DFT results

CaF2-type cobalt disilicide by RPBE (remark: without LO-TO splitting) → top zone-centre optical mode 321 cm⁻¹
TiSiS4 [P-4m2] by r2SCAN+rVV10 (remark: without LO-TO splitting) → top zone-centre optical mode 613 cm⁻¹
Fe2PBr [P4mm], spins alternating (100) planes by PBE+D3(BJ) → net magnetic moment μ 0.17 Bohr magnetons per atom
GeSi11 [Pmm2] by PBEsol → reciprocal of the direction-averaged inverse hole effective mass 0.209 m₀, modulus of rigidity (Hill average) 60.44 GPa, Young's modulus (Voigt–Reuss–Hill average) 148.7 GPa, Poisson's ratio ν_H in the Hill approximation 0.230, calculated Vickers hardness (empirical relation) 9.127 GPa
GeZn6O7 [C2/m] by PBE → volumetric mass density 6.417 g cm⁻³, mean nearest-neighbour (NN) spacing 2.135 Å, cell length a 10.31 Å, unit cell dimension b 3.100 Å, c-axis lattice parameter 9.389 Å, conventional-cell β 95.59 degrees
lithium scandium sulfide (LiScS2) [R3m] by PBE (remark: doubtful) → reciprocal of the direction-averaged inverse hole effective mass 1.572 m₀
Ag2SeBr6 [Fm-3m] by LDA → volume 25.9 A^3/atom
ordered GaP0.5As0.5 [P3m1] by GW (G0W0@LDA) → computed minimum direct band gap 1.271 eV [experimental value: GaP0.5As0.5 (alloy, F-43m): smallest direct gap 2.04 eV (polycrystal, 1e+17 carriers per cm³, 300 K, electroreflectance)]
rock-salt lanthanum arsenide [Fm-3m], -2.4% equibiaxial strain in (001) by PBEsol → computed VBM–CBM gap 0.00 eV
lutetium titanium oxide (Lu4Ti3O12) [R-3] by PBE0 → computed VBM–CBM gap 5.00 eV
ScGe2TaO6 [Fm-3m], at p = 1.5 GPa by PBE → electron band mass 0.29 m₀
intermetallic Mo3TaCo12 [R-3m] by LDA → volumetric mass density 11.15 g cm⁻³, mean nearest-neighbour (NN) spacing 2.472 Å, cell length a 4.985 Å, mean bond length between the Mo site and its 12 nearest neighbours 2.487 Å
GeSiN2O [Cc], -1.5% equibiaxial strain in (010) by PBEsol → volume 12.6 A^3/atom
CuSn5O6 [Cm] by PBE → volume 18.8 A^3/atom
In2GeSiO7 [Cm], +0.8% equibiaxial strain in (100) by LDA → computed minimum direct band gap 2.293 eV
intermetallic PdNiCu4Ga4 [P4mm] by PW91 → volume 13.7 A^3/atom